Cu in Fm-3m, no. 225, substitutional Be on the Cu site at the (111) intrinsic stacking fault; DFT (r2SCAN); distance between beryllium and its closest atom, for Be on the site nearest the fault plane: 2.495 Å; Q_Bader(Be), far from the fault: 1.26 e; shortest bond length of Be in the bulk-like region away from the fault: 2.492 Å; V_rel (far from the fault): -2.8 Å^3